DFT results

Within GGA-PBEsol, the (110) cubic RhIrFeSc surface in No. 216 (d<sub>slab</sub> = 4.4 Å) is found to have a mean distance to the nearest neighbour of 2.525 Å, a distance between the film's outermost nuclei of 2.778 Å and a shortest distance between two atoms of 2.499 Å.
Within HSE, tetragonal RhCeP in No. 109 is found to have a volume of 18.6 Å³ per atom.
Within GGA-PBEsol, the (11-20) hexagonal Y<sub>2</sub>PTe surface in No. 194 (d<sub>slab</sub> = 6.1 Å) is found to have a work function of 3.39 eV.
Within OFR2, monoclinic Ag<sub>3</sub>SbTe<sub>4</sub> in No. 12 is found to have a density of states within about 0.4 eV of the Fermi level of 0.437 states/eV per atom.
Within DFT-LDA, a S atom occupying an O lattice site (5-fold site) in trigonal MgBaNa<sub>2</sub>P<sub>2</sub>O<sub>8</sub> in No. 147 (1 out of 24) (remark: doubtful: it includes the strain energy of another functional's geometry) is found to have a substitution energy of 3.68 eV.
A neutral vacant Ti site in orthorhombic Ti<sub>2</sub>ZrN in No. 65 (36-atom cell, chemical potentials of the pure elements) was studied in GGA-PBEsol, where its defect formation energy equals 3.99 eV.
Within optB88-vdW, a neutral vacant Sr site (4-fold site) in trigonal Bi<sub>2</sub>ZnSr<sub>6</sub> in No. 157 (27-atom cell, chemical potentials of the pure elements) is found to have a defect formation energy of 0.58 eV.
A Ga atom occupying a Sn lattice site in trigonal Sn<sub>2</sub>Hf<sub>3</sub>S<sub>2</sub>Se<sub>8</sub> in No. 164 (1 out of 6) was studied in r2SCAN+D3(BJ), where its substitution energy equals 0.73 eV.
A neutral C vacancy (site 4 of 6) in VSiC2 in P3m1 (48-atom cell) was studied in r2SCAN-L, where its density of states within about 0.4 eV of the Fermi level equals 0.425 states/eV per atom.
A sheet of Hf3TaS2Se6 in P2/m (1 layer) was studied in r2SCAN+D3(BJ) (remark: doubtful), where its density of states within about 0.2 eV of the Fermi level equals 0.354 states/eV per atom.
Within r²SCAN, the (101) surface of Al8Si in I4/mmm (14.4 Å film) is found to have a mean distance to the nearest neighbour of 2.746 Å, a distance between the film's outermost nuclei of 13.12 Å and a shortest distance between two atoms of 2.697 Å.
Within HSE, a (001)-oriented surface of orthorhombic neptunium (Np) in No. 62 (d<sub>slab</sub> = 8.3 Å) is found to have a work function of 2.98 eV.
monoclinic SnGe<sub>3</sub>S<sub>4</sub>Se<sub>2</sub>Te<sub>2</sub> in No. 8 was studied in rev-vdW-DF2 (remark: doubtful: the cell and its end members may not have kept one structure), where its energy of mixing from Ge2S2SeTe and Sn2S2SeTe in the Pm structure equals 14.60 meV/atom.
Within GGA-PBEsol, the (100) tetragonal Sc<sub>2</sub>YN<sub>3</sub> surface in No. 129 (d<sub>slab</sub> = 9.8 Å) is found to have an electron affinity of 2.67 eV.
A neutral Hf antisite on the Mn site in rhombohedral GaMn<sub>3</sub>Hf<sub>2</sub> in No. 166 (24-atom cell, chemical potentials of the pure elements) was studied in DFT-LDA (remark: doubtful: it includes the strain energy of another functional's geometry), where its defect formation energy equals 0.69 eV.
Within BEEF-vdW, a neutral In interstitial in trigonal In<sub>3</sub>AgPtIrY<sub>3</sub> in No. 143 (27-atom supercell) is found to have a density of states within about 0.4 eV of the Fermi level of 0.507 states/eV per atom.